Calculations on niobium pentabromide (NbBr₅) (P1̄, no. 2) with r2SCAN+rVV10 yield a vibrational free energy at 50 K of 21 meV per atom, a vibrational free energy at 100 K of 14 meV per atom, a vibrational free energy at 200 K of -15 meV per atom, a vibrational free energy at 298 K of -56 meV per atom, a vibrational free energy at 600 K of -223 meV per atom and a vibrational free energy at 1000 K of -504 meV per atom.
Calculations on AgCuGaF₆ (C2/c, no. 15) with DFT-r2SCAN yield a vibrational free energy at 50 K of 47 meV per atom, a vibrational free energy at 100 K of 44 meV per atom, a vibrational free energy at 200 K of 29 meV per atom, a vibrational free energy at 298 K of 5 meV per atom, a vibrational free energy at 600 K of -109 meV per atom and a vibrational free energy at 1000 K of -317 meV per atom.
With DFT-r2SCAN, we obtain for Rb2Al2Sb2O7 (P-3m1) a vibrational free energy at 50 K of 65 meV per atom, a vibrational free energy at 100 K of 62 meV per atom, a vibrational free energy at 200 K of 48 meV per atom, a vibrational free energy at 298 K of 26 meV per atom, a vibrational free energy at 600 K of -76 meV per atom and a vibrational free energy at 1000 K of -266 meV per atom.
With r2SCAN+rVV10, we obtain for BaSr3Sb2O (I4mm) a vibrational free energy at 50 K of 23 meV per atom, a vibrational free energy at 100 K of 17 meV per atom, a vibrational free energy at 200 K of -9 meV per atom, a vibrational free energy at 298 K of -46 meV per atom, a vibrational free energy at 600 K of -204 meV per atom and a vibrational free energy at 1000 K of -473 meV per atom.